Computed values

formula & case & functional & remark & lower limit of log10 r$_{uptake}$(Ru(0001)) − log10 r$_{uptake}$(SiO$_{2}$) at 150 °C & maximum log10 ratio of uptake rates, Ru(0001) over SiO$_{2}$, at 150 °C (upper bound) \\
\hline
bare Ru(0001) surface relative to amorphous SiO$_{2}$ with 4.1 OH nm⁻² & initial uptake of RuO4 after the inhibitor C6H6 (100 Pa; a full layer wherever it stays), precursor partial pressure 10 Pa & transition-state theory on optB88-vdW//r2SCAN+rVV10 (no better than guessing on published processes) & r2SCAN+rVV10 missed its lab check on sticking probabilities; first steps on ideal surfaces, not a film's selectivity; one patch of a glass that a learned potential made; the limits are for a further step that takes 1 s or no time; the slab has a lower form; this approach missed its lab check on selectivity; uptake on Ru(0001) may be too high & 10.1 & 22.2 \\